- monoclinic hafnia, nearest-neighbor Lu_Hf–W_Hf pair, charge 0, spin 1/2, about C1 symmetry, nucleus: O with 1 W at 2.12 Å and 3 Hf at 2.17 to 2.27 Å, 2.12 Å from the atom with the most spin: PBEsol on HSE06 geometries ¹⁷O Fermi contact term 0.33 MHz, ¹⁷O anisotropic hfi parameter (A∥ − a)/2 -4.94 MHz, ¹⁷O quadrupole coupling constant -2.19 MHz, Voronoi spin population of the atom 0.042 electrons
- α-aluminum oxide (R-3c, #167), nearest-neighbor Hf_Al–Si_Al pair, charge -1, spin 1/2, about C3 symmetry, nucleus: O with 4 Al at 1.83 to 1.99 Å, 4.14 Å from the atom with the most spin, mean of 3 alike: r²SCAN on HSE06 geometries (remark: this charge is never the stable one; in a test radical the isotropic part was over 25% off the all-electron value) ¹⁷O Fermi contact term -6.30 MHz, ¹⁷O anisotropic hfi parameter (A∥ − a)/2 -0.50 MHz
- monoclinic zirconium dioxide (P21/c, #14), point defect Hg_Zr, charge -1, spin 1/2, about C1 symmetry, nucleus: O with 3 Zr at 2.15 to 2.24 Å and 1 Hg at 2.32 Å, 2.66 Å from the atom with the most spin: PBEsol on HSE06 geometries (remark: this charge is never the stable one) ¹⁷O Fermi contact term -16.5 MHz, ¹⁷O anisotropic hfi parameter (A∥ − a)/2 -15.9 MHz, ¹⁷O quadrupole coupling constant -2.60 MHz, Voronoi spin population of the atom 0.102 electrons
- beta-Ga2O3 (C2/m), Se on O's site, charge +3, spin 1/2, on the O site with 3 Ga at a mean 1.91 Å, about C1 symmetry, nucleus: O with 1 Se at 1.78 Å and 2 Ga at 1.96 to 2.21 Å, 1.78 Å from the atom with the most spin: DD-PBE0 on HSE06 geometries (remark: this charge is never the stable one) ¹⁷O Fermi contact term -10.8 MHz, ¹⁷O anisotropic hfi parameter (A∥ − a)/2 -15.1 MHz, ¹⁷O quadrupole coupling constant -9.84 MHz, Voronoi spin population of the atom 0.074 electrons